[r2SCAN+D4] Zn8SbP7Se8S16 in Cm: G = 17 GPa, E = 43 GPa
[r2SCAN, without spin-orbit coupling, averaged at 300 K, over all directions] alpha-AlAsO₄: ⟨mh*⟩ = 9.24 m_0
[r2SCAN+rVV10] MgPdZn₂ in Fm3̄m: crystallographic density Dx = 7.38 g/cc, energy relative to competing phases = 82 meV/atom, cohesive energy = 2.77 eV/atom, N(EF) = 0.26 per eV per atom
[DFT-r2SCAN] Sc₃Bi₂Te in C2/m: elongation ratio of the Wulff shape = 1, equilibrium crystal shape (ECS) flatness = 1, mean surface energy of the equilibrium morphology = 0.44 J/m2, formation energy at a particle size of 5 nm = -0.893 eV/atom, equilibrium crystal shape (ECS) sphericity Ψ = 0.81
[DFT-HSE06] Sc₁₂Al₁₁AsN₂₄ in Pm: cell volume per atom = 12.1 Å^3/atom
[DFT-r2SCAN] AgZn₂BO₄(1 0 3) slab in I4̄ (remark: may be polar): surface energy per unit area = 0.91 J/m2
[DFT-r2SCAN] Y₅Pt₂ in C2/c: bulk modulus K = 64 GPa
[DFT-r2SCAN] Hf₄Pt₂In₅ in P2/m: G = 54 GPa, E = 139 GPa
[DFT-HSE06] In₂Si₂O₇ in C2/m: calculated minimum direct energy gap = 4.82 eV, calculated Eg (with SOC) = 4.75 eV, crystallographic density Dx = 5.01 g/cc, energy relative to competing phases = -12 meV/atom; vs experiment: density 5112 kg/m³, or 5.112 g/cm³
[DFT-r2SCAN] Ag₂CdGeTe₂Se₂(1 0 0) slab in C2: surface energy per unit area = 0.22 J/m2
[DFT-r2SCAN] Na₂OsO₅ in C2/c, non-spin-polarized: formation energy per atom = -1.32 eV/atom
[DFT-r2SCAN] MgTiNi in P4/nmm, (001) surface, no spin: WF = 3.48 eV
[r2SCAN+rVV10] Dy₄InSe₃ in I4/mmm: crystallographic density Dx = 8.37 g/cc, energy relative to competing phases = -6 meV/atom, N(EF) = 0.24 per eV per atom
[DFT-r2SCAN] Ba5Ga5Pb in P-6m2: magnetic moment = 0.00 μ_B/atom
[r2SCAN+rVV10] Hg4TeSeS2 in I-42m: elongation ratio of the Wulff shape = 1, equilibrium crystal shape (ECS) flatness = 1.241, proportion of the equilibrium particle surface occupied by the dominant facet type = 41 %, mean surface energy of the equilibrium morphology = 0.29 J/m2, formation energy at a particle size of 5 nm = -0.116 eV/atom, equilibrium crystal shape (ECS) sphericity Ψ = 0.94
[a learned potential, on slabs that it relaxed and DFT didn't] Y4N3 in R-3m: average surface energy of the equilibrium crystal shape from slabs relaxed with a machine-learned potential rather than DFT = 1.30 J/m2, relative area of the predominant {hkl} family on the equilibrium crystal shape (ECS), from MLIP-optimized slabs without DFT reoptimization = 69 %, Wulff shape flatness (MLIP-relaxed slabs, no DFT relaxation) = 1.167, elongation of the equilibrium crystal shape from slabs relaxed with a machine-learned potential rather than DFT = 1, ECS sphericity from MLFF-relaxed slabs without DFT relaxation = 0.86